Computed values

Crystal	Theory	Remark	Rate per path of descending the step by exchange (100 °C) [s⁻¹]	Rate per path of descending the step by exchange (250 °C) [s⁻¹]	Rate per path of descending the step by exchange (400 °C) [s⁻¹]
one adsorbed Cu atom at a B-type step (triangular microfacet) of Cu(111) with an alternating Cu–In step edge	transition-state theory on RPBE with r2SCAN+rVV10's prefactor	the same calculation in r2SCAN+rVV10 missed its lab check on barriers; the adatom is metastable, as it's lower once it enters or rearranges the surface; the added element's arrangement is assumed; the prefactor is assumed, and may be tenfold off; only a scale, as the barrier is under 3 kT	1.5e+11	3.2e+11	4.8e+11